Computed values

- C<sub>20</sub>H<sub>11</sub>N<sub>3</sub> (P-1): r²SCAN+rVV10 shortest H–N distance 1.01 Å, shortest C–H distance 1.08 Å, shortest C–N distance 1.16 Å, d<sub>NN</sub>(C–C) 1.37 Å
- Ag<sub>5</sub>NiCl<sub>12</sub> (C2/m): r²SCAN+U+rVV10 shortest Ni–Cl distance 2.37 Å, shortest Ag–Cl distance 2.41 Å
- Sn<sub>3</sub>SeS<sub>3</sub> (Cmcm): r²SCAN+rVV10 shortest Sn–Se distance 2.67 Å, shortest Sn–S distance 2.69 Å
- Ce<sub>8</sub>CrS<sub>17</sub> (C2/m): DFT (r2SCAN) shortest Cr–S distance 2.35 Å, shortest Ce–S distance 2.77 Å
- Ni<sub>2</sub>RuSe<sub>4</sub> (P-1): DFT (r2SCAN) shortest Ni–Se distance 2.34 Å, shortest Ru–Se distance 2.48 Å
- La<sub>2</sub>Pd<sub>3</sub>Ga<sub>4</sub>Si (P-4m2): DFT (r2SCAN) shortest Pd–Ga distance 2.48 Å, shortest Ga–Si distance 2.57 Å, shortest La–Ga distance 3.30 Å
- Ti<sub>6</sub>Ge<sub>2</sub>Si (P-62m): DFT (r2SCAN) shortest Ti–Si distance 2.48 Å, shortest Ti–Ge distance 2.61 Å
- La<sub>2</sub>InSn (Amm2): DFT (r2SCAN) shortest In–Sn distance 2.96 Å, shortest La–In distance 3.37 Å, shortest La–Sn distance 3.38 Å
- SrZnF<sub>4</sub> (Cmc2<sub>1</sub>): DFT (r2SCAN) shortest Zn–F distance 1.97 Å, shortest Sr–F distance 2.45 Å
- SrEuNbVO6 (P1): r²SCAN+U shortest Nb–O distance 1.98 Å, shortest V–O distance 1.99 Å, shortest Eu–O distance 2.50 Å, shortest Sr–O distance 2.53 Å
- Y2NpO6 (P42/mnm): r²SCAN+U shortest Np–O distance 2.07 Å, shortest Y–O distance 2.25 Å
- Li2PuPN (I4/mcm): DFT (r2SCAN) shortest Li–N distance 2.17 Å, shortest Pu–N distance 2.19 Å, shortest Li–P distance 2.59 Å
- BaPt<sub>3</sub>P<sub>3</sub> (Pm-3n): DFT (r2SCAN) shortest Pt–P distance 2.34 Å, shortest Ba–Pt distance 3.70 Å
- Hf<sub>2</sub>Zr<sub>7</sub>Rh<sub>2</sub> (C2/m): DFT (r2SCAN) shortest Hf–Rh distance 2.63 Å, shortest Zr–Rh distance 2.75 Å, d<sub>NN</sub>(Zr–Zr) 2.84 Å
- SrRh<sub>6</sub>Se<sub>8</sub> (R-3): DFT (r2SCAN) shortest Rh–Se distance 2.42 Å, shortest Sr–Se distance 2.98 Å
- MnPd<sub>3</sub>Au<sub>12</sub> (P4/mmm): DFT (r2SCAN) d<sub>NN</sub>(Au–Au) 2.87 Å, shortest Mn–Au distance 2.87 Å, shortest Pd–Au distance 2.87 Å
- GeOSe (C2): r²SCAN+rVV10 shortest Ge–O distance 1.75 Å, shortest Ge–Se distance 2.36 Å
- K<sub>3</sub>Cr<sub>2</sub>P<sub>3</sub>S<sub>12</sub> (P2<sub>1</sub>/c): r²SCAN+rVV10 shortest P–S distance 1.97 Å, shortest Cr–S distance 2.38 Å, shortest K–S distance 3.10 Å
- Hf<sub>5</sub>Mn<sub>4</sub>In (P4/mmm): DFT (r2SCAN) shortest Hf–Mn distance 2.68 Å, shortest Hf–In distance 3.09 Å
- Sr<sub>2</sub>UNpO<sub>6</sub> (P2<sub>1</sub>/c): r²SCAN+U shortest Np–O distance 2.24 Å, shortest U–O distance 2.25 Å, shortest Sr–O distance 2.51 Å
- beta-copper pyrophosphate: DFT (r2SCAN) shortest P–O distance 1.51 Å, shortest Cu–O distance 1.92 Å
- Sr<sub>2</sub>AgAu<sub>3</sub>Zn<sub>4</sub> (P-4m2): DFT (r2SCAN) shortest Au–Zn distance 2.56 Å, shortest Ag–Zn distance 2.61 Å, shortest Sr–Au distance 3.43 Å
- BaTeO3 (Pnma): DFT (r2SCAN) shortest Te–O distance 1.87 Å, shortest Ba–O distance 2.67 Å
- La<sub>5</sub>Ag<sub>2</sub>N<sub>2</sub> (Ima2): r²SCAN+rVV10 shortest La–N distance 2.32 Å, shortest La–Ag distance 3.09 Å